Calculated properties

Hf3TiNb2CoSb2 (space group Amm2) / r2SCAN / speed of sound (shear waves, polycrystal) 2.686 km s⁻¹ / θD^el 333.4 K
K2TeI4 (space group I4/mmm), Se substitutional on I (Se_{I}), 1/16 substitution / HSE06 / computed max. energy gap near EF 1.158 eV / computed energy separation between the highest filled and lowest empty states 1.079 eV / cell spin magnetic moment 1 μB / maximum local spin moment 0.355 μB
La2AuCu (space group Pmn21), (1 1 0)-oriented surface, slab thickness = 7.9 Å / r2SCAN / surface energy σ 0.97 J/m²
Ca4AgCuN2 (space group Amm2), (110) surface, 7.1 Å film / N12 / computed electronic band gap 0.00 eV
ordered Hg0.25Zn0.75Te (space group Cm), (0 1 0)-oriented surface, slab thickness = 8.7 Å / HSE06 / computed electronic band gap 2.17 eV
Cs2ThI6, (111) thin film, ~14 Å thick, indexed on the ordered crystal's axes / TASK / E_vac − E_CBM 2.18 eV
Nb8Mn5Fe3 (space group Pm-3m) / mBEEF / DOS within ~0.4 eV of EF 0.576 states/eV per atom / spin polarization near the Fermi level 33.84 % / maximum local spin moment 1.746 μB
Zr3Ti3GeSi2 (space group P-62m) / r2SCAN / DOS within ~0.4 eV of EF 0.654 states/eV per atom
InGa4Al2As7 (space group R3m), neutral Al-on-As antisite (Al_{As}) (site 1 of 7), 42-atom supercell, referenced to the pure elements / r2SCAN (remark: doubtful) / defect formation energy 2.63 eV
BaPdCuSb2 (space group P4/nmm), neutral interstitial C (C_{i}), 30-atom supercell, referenced to the pure elements / N12 (remark: doubtful: it includes the strain energy of another functional's geometry) / defect formation energy 3.08 eV
VFe4Au (space group F-43m), neutral Fe vacancy, 24-atom cell / PBEsol+DMFT / largest local d moment surviving at long times in the paramagnet 1.347 μB / largest instantaneous d-shell magnetic moment 2.184 μB
HfZrSn (space group Pnma), (0 1 0)-oriented surface, slab thickness = 9.6 Å / r2SCAN / surface energy σ 1.68 J/m²